First-principles data

A15 Nb3Au, -3% uniaxial strain along [111], other dimensions held; PET-OMAD-S (machine-learned potential); E(ε) − E(0): 11.52 meV/atom; tension-positive uniaxial stress: -7.394 GPa